Calculated properties

DFT (PBEsol) gives GeSiCSn in No. 160 an electronic density of states near the Fermi level (within about 0.2 eV) of 0.046 states/eV per atom.